Calculated properties

At the binary-encounter-Bethe (BEB) theory on G0W0 levels//ωB97X-D3(BJ) level, gaseous MoOCl(OiPr) (name: chloro(isopropoxo)oxomolybdenum) (remark: not checked against measurements) shows a total ionisation cross section σ_ion for 10 eV electrons of 0.155 Å², a total ionisation cross section σ_ion for 12 eV electrons of 0.596 Å², a total ionisation cross section σ_ion for 15 eV electrons of 2.57 Å², a total ionisation cross section σ_ion for 20 eV electrons of 6.95 Å², a total ionisation cross section σ_ion for 30 eV electrons of 13.2 Å² and a total ionisation cross section σ_ion for 50 eV electrons of 18.5 Å².

At the HSE06 level, the La–Zr complex (LaHf–ZrHf) in baddeleyite-type HfO2 (charge +2, spin 3/2, about C1 symmetry, nucleus: Zr with 7 O at 2.05 to 2.19 Å, part of the defect, 7.86 Å from the atom with the most spin) (remark: the isotropic part lacks core polarization) shows a Zr-91 spin-dipolar hyperfine constant A_dip (A∥ = A_iso + 2A_dip) of -0.24 MHz.